crystal & symmetry & functional & avg. distance from Zr to its 6 NNs [Å] \\
\hline
orthorhombic Hf$_2$ZrTiO$_8$ & No. 21 & r2SCAN & 2.092 \\